Relaxed structures from a DFT study of interstitial Cu at the Ga core of the Lomer edge dislocation in GaAs (F-43m)

They can include metastable forms and reference structures, such as a clean host or a free molecule. Learned potentials proposed many of the starting structures, and made any amorphous part.

The defect in the dipole's cell (As280CuGa280, net moment 1 μB), relaxed in r2SCAN:
561
Lattice="19.9079 -20.1493 -2.0116 19.9108 20.1493 1.9971 0 0 16.0337" pbc="T T T"
Ga 19.927 -18.006 -0.008
As 22.015 -16.562 -0.01
As 18.067 -16.499 -0.007
Ga 24.43 -12.284 -0.01
Ga 20.443 -12.243 -0.008
Ga 16.545 -12.139 -0.007
Ga 12.632 -11.978 -0.005
As 26.517 -10.896 -0.011
As 18.533 -10.751 -0.007
As 22.457 -10.808 -0.009
As 10.618 -10.671 -0.004
As 14.639 -10.675 -0.006
Ga 8.634 -6.675 -0.003
Ga 12.6 -6.673 -0.005
Ga 16.502 -6.562 -0.006
Ga 20.377 -6.475 -0.008
Ga 24.39 -6.468 -0.01
Ga 28.479 -6.381 -0.011
Ga 32.573 -6.379 -0.012
As 10.616 -5.36 -0.005
As 6.727 -5.224 -0.004
As 14.506 -5.223 -0.005
As 18.362 -5.039 -0.008
As 22.328 -5.029 -0.009
As 26.366 -4.976 -0.009
As 34.686 -4.975 -0.014
As 30.526 -4.864 -0.011
Ga 9.401 -1.243 0
Ga 11.837 -1.238 -0.003
Ga 5.519 -0.845 -0.008
Ga 15.701 -0.833 -0.008
Ga 1.521 -0.747 -0.002
Ga 19.71 -0.747 -0.008
Ga 23.742 -0.7 -0.008
Ga 37.31 -0.698 -0.015
Ga 27.811 -0.623 -0.011
Ga 33.24 -0.622 -0.012
As 19.542 -19.405 1.997
Ga 18.291 -15.088 1.997
Ga 22.243 -15.142 1.997
As 20.326 -13.663 1.997
As 24.329 -13.733 1.997
As 16.474 -13.515 1.998
Ga 18.533 -9.357 1.997
Ga 22.461 -9.362 1.996
Ga 26.506 -9.399 1.993
Ga 30.526 -9.39 1.99
Ga 10.617 -9.33 2
Ga 14.628 -9.331 1.998
As 8.608 -8.015 2.001
As 12.625 -8.013 1.999
As 16.58 -7.931 1.998
As 20.475 -7.899 1.996
As 24.472 -7.931 1.994
As 28.509 -7.881 1.992
Ga 10.617 -4.03 2
Ga 6.841 -3.867 2.001
Ga 14.391 -3.863 1.999
Ga 18.174 -3.629 1.997
Ga 22.144 -3.597 1.995
Ga 26.234 -3.518 1.995
Ga 34.818 -3.516 1.991
Ga 30.526 -3.364 1.993
As 8.788 -2.515 2
As 12.442 -2.513 2
As 5.109 -2.226 2.002
As 16.121 -2.221 1.998
As 20.06 -2.151 1.996
As 24.069 -2.119 1.997
As 36.983 -2.118 1.989
As 28.226 -2.017 1.994
As 32.825 -2.016 1.992
Ga 7.976 1.843 2.002
Ga 13.109 1.892 1.999
Ga 4.002 2.087 2.003
Ga 17.215 2.087 1.997
Ga 21.21 2.142 1.997
Ga 25.127 2.21 1.995
Ga 35.925 2.211 1.991
Ga 28.794 2.677 1.995
Ga 32.258 2.678 1.991
As 10.618 3.009 2
As 6.168 3.493 2.002
As 15.031 3.464 1.999
As 19.119 3.583 1.998
As 23.072 3.647 1.996
As 26.773 3.933 1.995
As 34.279 3.934 1.991
As 30.526 4.276 1.993
Cu 11.724 5.183 2
Ga 8.608 7.709 2.001
Ga 12.688 7.798 2
Ga 16.739 7.863 1.999
Ga 20.711 7.906 1.996
Ga 24.603 8.009 1.996
Ga 28.515 8.171 1.994
As 10.622 9.242 2
As 14.681 9.294 2
As 18.7 9.346 1.997
As 22.617 9.4 1.996
As 26.508 9.473 1.995
Ga 24.642 13.586 1.994
Ga 16.757 13.688 1.999
Ga 20.767 13.673 1.997
As 18.819 15.123 1.997
As 22.781 15.108 1.995
Ga 19.938 -18.004 4.001
As 22.032 -16.565 4
As 18.074 -16.5 4.001
Ga 24.423 -12.282 4.002
Ga 20.44 -12.243 4.002
Ga 16.544 -12.139 4.002
Ga 12.631 -11.978 4.004
As 26.503 -10.887 3.999
As 18.53 -10.75 4.002
As 22.452 -10.806 4.001
As 10.616 -10.671 4.005
As 14.637 -10.675 4.003
Ga 8.634 -6.675 4.006
Ga 12.6 -6.673 4.003
Ga 16.502 -6.562 4.002
Ga 20.377 -6.475 4
Ga 24.391 -6.468 3.998
Ga 28.48 -6.382 3.998
Ga 32.572 -6.38 3.999
As 10.616 -5.36 4.005
As 6.727 -5.224 4.006
As 14.506 -5.223 4.003
As 18.362 -5.039 4.002
As 22.328 -5.029 3.999
As 26.367 -4.977 3.999
As 34.685 -4.975 3.996
As 30.526 -4.864 3.997
Ga 9.401 -1.243 4
Ga 11.837 -1.238 4.003
Ga 5.519 -0.845 4.013
Ga 15.701 -0.833 4.003
Ga 1.521 -0.747 4.009
Ga 19.71 -0.747 4.001
Ga 23.742 -0.699 4.001
Ga 37.31 -0.698 3.994
Ga 27.811 -0.623 3.998
Ga 33.24 -0.622 3.997
As 7.722 0.501 4.03
As 13.502 0.516 4.004
As 3.659 0.689 4.011
As 17.571 0.689 4.003
As 21.599 0.743 4.002
As 25.623 0.828 4
As 35.43 0.829 3.995
As 29.283 1.34 3.999
As 31.77 1.341 3.996
Ga 6.371 4.912 4.022
Ga 14.885 4.903 4.005
Ga 18.909 5.004 4.003
Ga 22.856 5.059 4
Ga 26.685 5.304 3.999
Ga 34.371 5.305 3.995
Ga 30.528 5.575 3.997
As 8.555 6.208 4.017
As 12.711 6.232 4.015
As 16.826 6.415 4.005
As 20.823 6.486 4.001
As 24.672 6.633 4
As 28.52 6.838 3.998
As 32.536 6.839 3.996
Ga 14.648 10.771 4.012
Ga 18.687 10.789 4.004
Ga 22.613 10.792 4.001
Ga 26.517 10.817 3.999
As 16.681 12.229 4.006
As 24.566 12.218 3.999
As 12.635 12.271 4.004
As 20.671 12.251 4.002
Ga 22.967 16.517 4
Ga 19.001 16.554 4.003
As 21.084 17.999 4.001
Ga 10.516 4.573 4.087
As 19.547 -19.404 6.005
Ga 18.294 -15.088 6.006
Ga 22.25 -15.141 6.004
As 20.329 -13.664 6.005
As 24.339 -13.737 6.004
As 16.475 -13.515 6.006
Ga 18.532 -9.357 6.006
Ga 22.459 -9.361 6.005
Ga 26.501 -9.395 6.004
Ga 30.522 -9.393 6.008
Ga 10.617 -9.33 6.009
Ga 14.627 -9.331 6.007
As 8.608 -8.015 6.01
As 12.625 -8.014 6.008
As 16.579 -7.93 6.007
As 20.473 -7.898 6.005
As 24.469 -7.928 6.003
As 28.506 -7.88 6.003
Ga 10.616 -4.027 6.008
Ga 6.844 -3.864 6.009
Ga 14.39 -3.862 6.007
Ga 18.172 -3.628 6.006
Ga 22.143 -3.597 6.004
Ga 26.233 -3.518 6.003
Ga 34.818 -3.516 6
Ga 30.526 -3.364 6.002
As 8.79 -2.51 6.008
As 12.442 -2.511 6.008
As 5.11 -2.225 6.019
As 16.12 -2.219 6.009
As 20.059 -2.15 6.006
As 24.068 -2.119 6.005
As 36.983 -2.118 5.998
As 28.225 -2.017 6.002
As 32.825 -2.016 6.001
Ga 8.148 1.904 6.021
Ga 13.093 1.896 6.007
Ga 4.033 2.093 6.014
Ga 17.202 2.093 6.007
Ga 21.206 2.144 6.006
Ga 25.125 2.21 6.004
Ga 35.929 2.211 5.999
Ga 28.794 2.677 6.004
Ga 32.26 2.678 6
As 10.618 3.069 6.046
As 6.22 3.466 6.017
As 15.015 3.467 6.011
As 19.112 3.583 6.008
As 23.07 3.647 6.005
As 26.772 3.933 6.003
As 34.281 3.933 6
As 30.527 4.276 6.001
Ga 8.586 7.72 6.023
Ga 16.719 7.864 6.011
Ga 20.703 7.906 6.006
Ga 24.599 8.009 6.004
Ga 28.513 8.171 6.002
As 10.597 9.251 6.008
As 14.639 9.265 6.007
As 18.689 9.343 6.007
As 22.613 9.399 6.005
As 26.506 9.473 6.003
Ga 24.642 13.586 6.004
Ga 16.757 13.689 6.01
Ga 20.767 13.674 6.007
As 18.819 15.124 6.008
As 22.781 15.108 6.006
Ga 12.615 7.765 6.052
Ga 19.941 -18.003 8.008
As 22.037 -16.565 8.007
As 18.076 -16.5 8.01
Ga 24.427 -12.283 8.007
Ga 20.442 -12.243 8.009
Ga 16.544 -12.139 8.01
Ga 12.631 -11.978 8.012
As 26.507 -10.888 8.006
As 18.531 -10.751 8.01
As 22.455 -10.807 8.008
As 10.616 -10.672 8.013
As 14.638 -10.676 8.011
Ga 8.634 -6.674 8.014
Ga 12.599 -6.672 8.012
Ga 16.501 -6.562 8.011
Ga 20.376 -6.474 8.009
Ga 24.389 -6.466 8.007
Ga 28.478 -6.38 8.006
Ga 32.572 -6.382 8.005
As 10.616 -5.359 8.013
As 6.728 -5.223 8.014
As 14.505 -5.222 8.012
As 18.361 -5.038 8.01
As 22.326 -5.028 8.008
As 26.365 -4.976 8.008
As 34.685 -4.976 8.003
As 30.525 -4.865 8.006
Ga 9.401 -1.237 8.012
Ga 11.836 -1.237 8.012
Ga 5.541 -0.827 8.017
Ga 15.693 -0.826 8.012
Ga 1.529 -0.744 8.017
Ga 19.706 -0.745 8.01
Ga 23.741 -0.699 8.009
Ga 37.313 -0.697 8.002
Ga 27.811 -0.623 8.006
Ga 33.241 -0.622 8.005
As 7.742 0.522 8.021
As 13.492 0.525 8.017
As 3.669 0.692 8.018
As 17.565 0.693 8.011
As 21.596 0.744 8.01
As 25.622 0.828 8.008
As 35.432 0.83 8.004
As 29.283 1.34 8.007
As 31.77 1.341 8.004
Ga 10.609 4.638 8.024
Ga 6.392 4.912 8.02
Ga 14.843 4.912 8.012
Ga 18.894 5.007 8.011
Ga 22.849 5.06 8.009
Ga 26.682 5.304 8.008
Ga 34.372 5.305 8.004
Ga 30.527 5.575 8.006
As 8.575 6.21 8.018
As 12.652 6.208 8.012
As 16.803 6.411 8.013
As 20.814 6.485 8.009
As 24.668 6.633 8.008
As 28.518 6.837 8.006
As 32.536 6.838 8.005
Ga 14.641 10.756 8.016
Ga 18.684 10.788 8.012
Ga 22.611 10.791 8.009
Ga 26.516 10.817 8.008
As 16.674 12.222 8.011
As 24.564 12.218 8.008
As 12.633 12.267 8.013
As 20.669 12.25 8.01
Ga 22.968 16.518 8.011
Ga 19.001 16.554 8.012
As 21.085 17.999 8.011
As 19.547 -19.404 10.012
Ga 18.294 -15.088 10.014
Ga 22.25 -15.141 10.01
As 20.329 -13.664 10.013
As 24.339 -13.737 10.009
As 16.475 -13.516 10.014
Ga 18.532 -9.357 10.013
Ga 22.459 -9.361 10.011
Ga 26.501 -9.395 10.008
Ga 30.522 -9.393 10.003
Ga 10.617 -9.33 10.017
Ga 14.627 -9.33 10.015
As 8.608 -8.015 10.018
As 12.625 -8.013 10.016
As 16.579 -7.93 10.015
As 20.473 -7.898 10.013
As 24.469 -7.928 10.011
As 28.506 -7.88 10.009
Ga 10.617 -4.027 10.017
Ga 6.845 -3.863 10.018
Ga 14.39 -3.862 10.016
Ga 18.171 -3.627 10.014
Ga 22.142 -3.597 10.013
Ga 26.233 -3.518 10.012
Ga 34.819 -3.516 10.007
Ga 30.526 -3.364 10.009
As 8.792 -2.51 10.017
As 12.442 -2.51 10.017
As 5.116 -2.219 10.019
As 16.119 -2.217 10.015
As 20.058 -2.15 10.014
As 24.068 -2.119 10.014
As 36.985 -2.118 10.006
As 28.225 -2.017 10.011
As 32.826 -2.016 10.009
Ga 8.174 1.912 10.018
Ga 13.06 1.913 10.016
Ga 4.043 2.097 10.02
Ga 17.19 2.098 10.014
Ga 21.201 2.145 10.014
Ga 25.123 2.211 10.012
Ga 35.93 2.212 10.007
Ga 28.793 2.677 10.012
Ga 32.26 2.678 10.008
As 10.616 3.102 10.017
As 6.232 3.466 10.018
As 14.998 3.469 10.015
As 19.105 3.584 10.015
As 23.067 3.648 10.013
As 26.771 3.933 10.012
As 34.282 3.933 10.008
As 30.526 4.276 10.01
Ga 8.597 7.723 10.017
Ga 12.635 7.725 10.017
Ga 16.714 7.867 10.016
Ga 20.702 7.906 10.013
Ga 24.599 8.009 10.013
Ga 28.513 8.171 10.011
As 10.616 9.24 10.017
As 14.634 9.261 10.017
As 18.688 9.341 10.014
As 22.612 9.398 10.013
As 26.505 9.472 10.012
Ga 24.643 13.587 10.012
Ga 16.754 13.684 10.016
Ga 20.766 13.673 10.015
As 18.817 15.122 10.015
As 22.781 15.108 10.015
Ga 19.938 -18.004 12.016
As 22.032 -16.565 12.014
As 18.074 -16.5 12.018
Ga 24.423 -12.282 12.011
Ga 20.44 -12.243 12.016
Ga 16.544 -12.139 12.018
Ga 12.631 -11.978 12.02
As 26.503 -10.887 12.012
As 18.53 -10.75 12.018
As 22.452 -10.806 12.015
As 10.616 -10.671 12.021
As 14.637 -10.675 12.019
Ga 8.635 -6.674 12.022
Ga 12.6 -6.672 12.02
Ga 16.501 -6.562 12.019
Ga 20.377 -6.475 12.017
Ga 24.391 -6.468 12.016
Ga 28.48 -6.382 12.014
Ga 32.572 -6.38 12.011
As 10.616 -5.359 12.021
As 6.728 -5.223 12.022
As 14.506 -5.222 12.02
As 18.362 -5.039 12.018
As 22.328 -5.029 12.017
As 26.367 -4.977 12.016
As 34.685 -4.975 12.011
As 30.526 -4.865 12.014
Ga 9.401 -1.237 12.021
Ga 11.835 -1.237 12.022
Ga 5.541 -0.827 12.021
Ga 15.693 -0.827 12.018
Ga 1.528 -0.744 12.024
Ga 19.705 -0.745 12.017
Ga 23.741 -0.699 12.017
Ga 37.313 -0.697 12.01
Ga 27.811 -0.623 12.014
Ga 33.242 -0.622 12.013
As 7.742 0.522 12.016
As 13.491 0.525 12.014
As 3.668 0.692 12.022
As 17.565 0.693 12.016
As 21.596 0.744 12.018
As 25.622 0.829 12.016
As 35.432 0.83 12.011
As 29.283 1.34 12.016
As 31.77 1.341 12.012
Ga 10.609 4.638 12.01
Ga 6.392 4.912 12.017
Ga 14.842 4.912 12.019
Ga 18.894 5.007 12.019
Ga 22.849 5.06 12.017
Ga 26.682 5.304 12.016
Ga 34.372 5.305 12.012
Ga 30.527 5.575 12.014
As 8.575 6.21 12.017
As 12.652 6.208 12.021
As 16.803 6.411 12.019
As 20.814 6.485 12.017
As 24.668 6.633 12.016
As 28.518 6.837 12.015
As 32.536 6.838 12.013
Ga 14.641 10.756 12.018
Ga 18.683 10.787 12.017
Ga 22.612 10.792 12.017
Ga 26.517 10.817 12.016
As 16.674 12.222 12.02
As 20.669 12.249 12.018
As 24.565 12.218 12.016
As 12.633 12.267 12.021
Ga 22.973 16.522 12.017
Ga 19.003 16.555 12.018
As 21.087 18.001 12.017
As 19.542 -19.405 14.02
Ga 18.291 -15.088 14.022
Ga 22.243 -15.142 14.018
As 20.325 -13.663 14.021
As 24.329 -13.733 14.016
As 16.474 -13.515 14.022
Ga 18.533 -9.357 14.022
Ga 22.461 -9.363 14.02
Ga 26.506 -9.399 14.018
Ga 30.526 -9.39 14.021
Ga 10.617 -9.33 14.025
Ga 14.628 -9.331 14.023
As 8.608 -8.015 14.026
As 12.625 -8.014 14.024
As 16.58 -7.931 14.023
As 20.475 -7.899 14.021
As 24.472 -7.931 14.021
As 28.509 -7.881 14.019
Ga 10.617 -4.028 14.025
Ga 6.844 -3.864 14.026
Ga 14.39 -3.862 14.025
Ga 18.172 -3.628 14.021
Ga 22.143 -3.597 14.02
Ga 26.233 -3.518 14.02
Ga 34.818 -3.516 14.015
Ga 30.526 -3.364 14.018
As 8.79 -2.51 14.025
As 12.442 -2.511 14.026
As 5.11 -2.225 14.019
As 16.12 -2.219 14.02
As 20.059 -2.15 14.02
As 24.068 -2.119 14.021
As 36.984 -2.118 14.014
As 28.226 -2.017 14.019
As 32.826 -2.016 14.017
Ga 8.148 1.905 14.015
Ga 13.093 1.896 14.024
Ga 4.033 2.092 14.026
Ga 17.201 2.093 14.02
Ga 21.206 2.144 14.022
Ga 25.125 2.21 14.02
Ga 35.929 2.211 14.016
Ga 28.794 2.677 14.02
Ga 32.26 2.678 14.016
As 10.618 3.069 13.988
As 6.22 3.466 14.02
As 15.015 3.467 14.02
As 19.112 3.583 14.022
As 23.07 3.647 14.021
As 26.772 3.933 14.02
As 34.281 3.933 14.016
As 30.527 4.276 14.018
Ga 8.586 7.72 14.012
Ga 12.615 7.765 13.981
Ga 16.719 7.864 14.02
Ga 20.703 7.906 14.021
Ga 24.6 8.009 14.02
Ga 28.513 8.171 14.019
As 10.597 9.251 14.026
As 14.639 9.265 14.027
As 18.689 9.342 14.022
As 22.613 9.399 14.021
As 26.506 9.473 14.019
Ga 24.644 13.587 14.02
Ga 16.758 13.689 14.02
Ga 20.767 13.674 14.021
As 18.819 15.124 14.021
As 22.782 15.108 14.019
Ga 10.515 4.573 15.946
As 7.723 0.501 16.007
As 13.502 0.516 16.027
As 3.659 0.689 16.03
As 17.571 0.689 16.024
As 21.599 0.743 16.026
As 25.623 0.828 16.024
As 35.43 0.829 16.02
As 29.283 1.34 16.024
As 31.77 1.341 16.021
Ga 6.371 4.911 16.015
Ga 14.884 4.903 16.026
Ga 18.909 5.004 16.027
Ga 22.856 5.059 16.025
Ga 26.685 5.304 16.024
Ga 34.371 5.305 16.02
Ga 30.528 5.575 16.022
As 8.555 6.209 16.018
As 12.71 6.231 16.018
As 16.826 6.415 16.027
As 20.823 6.486 16.025
As 24.672 6.633 16.025
As 28.52 6.838 16.023
As 32.536 6.838 16.021
Ga 14.648 10.771 16.021
Ga 18.687 10.789 16.025
Ga 22.613 10.792 16.025
Ga 26.517 10.817 16.024
As 16.682 12.23 16.025
As 24.566 12.218 16.023
As 12.635 12.271 16.029
As 20.671 12.251 16.025
Ga 22.969 16.518 16.023
Ga 19.001 16.554 16.026
As 21.085 17.999 16.024
